Calculated properties

[DFT-HSE06] Ba3Se2Po (space group No. 164), neutral antisite Se on the Po sublattice, 24 atoms per supercell: calculated widest gap in the density of states around EF = 2.291 eV, calculated energy of the lowest unoccupied state relative to the highest occupied state = 2.291 eV